| Formula | Symmetry | Functional | Result |
|---|---|---|---|
| CuMg14AlO16 | Pmmm | r²SCAN | average Bader volume per Cu atom 10.7 Å3; average Bader volume per Mg atom 4.5 Å3; average Bader volume per Al atom 3.3 Å3; average Bader volume per O atom 13.8 Å3 |
| YMg4Ga2 | Cmmm | r²SCAN | average Bader volume per Y atom 18.7 Å3; average Bader volume per Mg atom 12.3 Å3; average Bader volume per Ga atom 39.8 Å3 |
| Zn4AuCa | Cmcm, no. 63 | r²SCAN | average Bader volume per Ca atom 13.7 Å3; average Bader volume per Au atom 24.9 Å3; average Bader volume per Zn atom 17.9 Å3 |
| MgSb2Se4 | C2/m, no. 12 | r2SCAN+rVV10 | average Bader volume per Mg atom 6.1 Å3; average Bader volume per Sb atom 24.8 Å3; average Bader volume per Se atom 34.9 Å3 |
| PaCaNa2S4 | P2/m, no. 10 | r²SCAN | average Bader volume per Na atom 9.5 Å3; average Bader volume per Ca atom 13.2 Å3; average Bader volume per Pa atom 20.3 Å3; average Bader volume per S atom 34.0 Å3 |
| InK5I6 | C2/m, no. 12 | r2SCAN+rVV10 | average Bader volume per K atom 22.9 Å3; average Bader volume per In atom 33.4 Å3; average Bader volume per I atom 60.9 Å3 |
| InRb3Br4 | I4/mmm, no. 139 | r2SCAN+rVV10 | average Bader volume per Rb atom 29.1 Å3; average Bader volume per In atom 34.1 Å3; average Bader volume per Br atom 46.4 Å3 |
| C16H12N6O6 | P21/c, no. 14 | r2SCAN+rVV10 | average Bader volume per C atom 8.3 Å3; average Bader volume per H atom 3.6 Å3; average Bader volume per O atom 17.5 Å3; average Bader volume per N atom 16.1 Å3 |
| TiScSb | P4/nmm, no. 129 | r²SCAN | average Bader volume per Sc atom 12.8 Å3; average Bader volume per Ti atom 15.0 Å3; average Bader volume per Sb atom 35.1 Å3 |
| Ga2MnSe4 | P-42m, no. 111 | r2SCAN+rVV10 | average Bader volume per Mn atom 15.2 Å3; average Bader volume per Ga atom 14.6 Å3; average Bader volume per Se atom 31.9 Å3 |
| RbNiPS4 | I4/mcm | r2SCAN+rVV10 | average Bader volume per Rb atom 27.3 Å3; average Bader volume per Ni atom 16.4 Å3; average Bader volume per P atom 10.6 Å3; average Bader volume per S atom 31.2 Å3 |
| TmB2C2 | P4/mbm, no. 127 | r²SCAN | average Bader volume per Tm atom 13.2 Å3; average Bader volume per B atom 3.5 Å3; average Bader volume per C atom 14.4 Å3 |
| CaRhIrO6 | P-31c | r²SCAN | average Bader volume per Ca atom 12.3 Å3; average Bader volume per Rh atom 10.8 Å3; average Bader volume per Ir atom 11.0 Å3; average Bader volume per O atom 13.4 Å3 |
| Be3AuRh2 | P4/mmm, no. 123 | r²SCAN | average Bader volume per Rh atom 20.3 Å3; average Bader volume per Au atom 20.5 Å3; average Bader volume per Be atom 2.1 Å3 |
| Sr2SiN2 | Cmce, no. 64 | r²SCAN | average Bader volume per Sr atom 17.9 Å3; average Bader volume per Si atom 15.8 Å3; average Bader volume per N atom 19.6 Å3 |
| V2NiS5 | Cmcm, no. 63 | r2SCAN+rVV10 | average Bader volume per Ni atom 10.6 Å3; average Bader volume per V atom 8.4 Å3; average Bader volume per S atom 22.5 Å3 |
| GaNi2LaGe | P4/nmm, no. 129 | r²SCAN | average Bader volume per La atom 20.6 Å3; average Bader volume per Ni atom 15.2 Å3; average Bader volume per Ga atom 16.5 Å3; average Bader volume per Ge atom 18.3 Å3 |
| AuTm | Cmcm, no. 63 | r²SCAN | average Bader volume per Tm atom 15.9 Å3; average Bader volume per Au atom 29.1 Å3 |
| Ga2Rh2Ca | I4/mmm, no. 139 | r²SCAN | average Bader volume per Ca atom 13.8 Å3; average Bader volume per Rh atom 21.5 Å3; average Bader volume per Ga atom 16.9 Å3 |
| AgFe2Sc5 | I4/mcm, no. 140 | r²SCAN | average Bader volume per Sc atom 13.9 Å3; average Bader volume per Fe atom 27.9 Å3; average Bader volume per Ag atom 35.2 Å3 |
| ZnAuAgSr | R3m, no. 160 | r²SCAN | average Bader volume per Sr atom 20.7 Å3; average Bader volume per Ag atom 26.2 Å3; average Bader volume per Au atom 29.9 Å3; average Bader volume per Zn atom 18.2 Å3 |
| IrSr | P63/mmc, no. 194 | r²SCAN | average Bader volume per Sr atom 20.6 Å3; average Bader volume per Ir atom 34.3 Å3 |
| Zn6PtPd2 | C2/c, no. 15 | r²SCAN | average Bader volume per Pd atom 17.3 Å3; average Bader volume per Pt atom 19.8 Å3; average Bader volume per Zn atom 12.0 Å3 |
| C10H12N2 | P21/c, no. 14 | r2SCAN+rVV10 | average Bader volume per C atom 10.4 Å3; average Bader volume per H atom 5.8 Å3; average Bader volume per N atom 13.4 Å3 |
| ZnIr9Ti2 | P4/mmm, no. 123 | r²SCAN | average Bader volume per Ti atom 8.2 Å3; average Bader volume per Ir atom 16.1 Å3; average Bader volume per Zn atom 9.4 Å3 |
| Ce2N2Te | I4/mmm | r²SCAN | average Bader volume per Ce atom 18.4 Å3; average Bader volume per N atom 13.1 Å3; average Bader volume per Te atom 39.3 Å3 |
| Nb3Ta4Hf | P4/mmm, no. 123 | r²SCAN | average Bader volume per Hf atom 15.9 Å3; average Bader volume per Ta atom 19.9 Å3; average Bader volume per Nb atom 17.6 Å3 |
| AcTlK2O4 | P2/m, no. 10 | r²SCAN | average Bader volume per K atom 19.3 Å3; average Bader volume per Tl atom 18.0 Å3; average Bader volume per Ac atom 21.6 Å3; average Bader volume per O atom 16.3 Å3 |
| Au2RhLa | I4/mmm, no. 139 | r²SCAN | average Bader volume per La atom 18.3 Å3; average Bader volume per Rh atom 19.3 Å3; average Bader volume per Au atom 20.8 Å3 |
| ZnNiCa | P63/mmc, no. 194 | r²SCAN | average Bader volume per Ca atom 14.2 Å3; average Bader volume per Ni atom 22.8 Å3; average Bader volume per Zn atom 21.6 Å3 |
| SnAl4Ni15 | P4/mmm, no. 123 | r²SCAN | average Bader volume per Ni atom 12.7 Å3; average Bader volume per Al atom 5.1 Å3; average Bader volume per Sn atom 14.3 Å3 |
| Mo2NbSi6 | C222, no. 21 | r²SCAN | average Bader volume per Nb atom 13.1 Å3; average Bader volume per Mo atom 14.5 Å3; average Bader volume per Si atom 13.5 Å3 |